First-principles data

| crystal | symmetry | theory | remark | mixing energy relative to KMgF3 and RbMgF3 in the Pm-3m structure [meV atom⁻¹] |
|---|---|---|---|---|
| RbKMg2F6 | Fm-3m | HSE03 | doubtful: it includes the strain energy of another functional's geometry | 2.295 |